1. Ni6PtO8 in Fm-3m, #225: r2SCAN+U G-modulus 86 GPa, elastic modulus 223 GPa
2. Ti8GeSi7 in P-1, (001) surface: r2SCAN specific surface energy 1.87 J/m²
3. CuHf3S6 in P31m: r2SCAN formation energy from the elements -1.56 eV atom⁻¹
4. PbAlSbO6 in P312, #149: HSE06 calculated direct gap Eg^dir 3.33 eV, calculated band gap with SOC 3.18 eV
5. CsSc4Zr3N8 in P-6m2, #187: r2SCAN+rVV10 magnetization M 0.00 Bohr magnetons per atom
6. CaMgGeO4 olivine: r2SCAN incompressibility 105 GPa
7. NaSc2Ti6Mo2N11 in R-3m, #166: r2SCAN G-modulus 161 GPa, elastic modulus 397 GPa
8. LiSr2Mg2AlN4 in P2_1/c, #14: r2SCAN G-modulus 74 GPa, elastic modulus 176 GPa
9. Bi2O3 in R3, #146: r2SCAN formation energy from the elements -1.27 eV atom⁻¹ [measured: Bi2O3 (P21/c): formation enthalpy -137.8 kcal/mol]
10. CaTi2O5 in Pbam, #55: HSE06 volume 11.8 Å³ per atom
11. Pt9As6Te2 in Fm-3m, #225: r2SCAN+rVV10 formation energy from the elements -0.27 eV atom⁻¹
12. NaGaSe2 in Pna2_1, #33: r2SCAN+rVV10 G-modulus 15 GPa, elastic modulus 37 GPa